| crystal | symmetry | functional | result |
|---|---|---|---|
| HfS3 | Cmcm | r²SCAN+rVV10 | hole DOS mass mdh 1.3 mₑ; valence-band effective DOS at room temperature 3.8e+19 cm^-3; energy offset between the first and second valence bands 0.17 eV |
| orthorhombic Bi4Se3S3 | Pmc2_1 | r²SCAN+rVV10 | hole DOS mass mdh 1.5 mₑ; valence-band effective DOS at room temperature 4.8e+19 cm^-3; energy offset between the first and second valence bands 0.07 eV |
| monoclinic TiCrBr6 | C2/c | r²SCAN+U+rVV10 | hole DOS mass mdh 7.4 mₑ; valence-band effective DOS at room temperature 5e+20 cm^-3; energy separation to the next valence band of the same spin 0.00 eV |
| monoclinic NpGeBr6 | C2/m | r²SCAN+rVV10 | hole DOS mass mdh 1.8 mₑ; valence-band effective DOS at room temperature 6.2e+19 cm^-3; energy separation to the next valence band of the same spin 0.35 eV |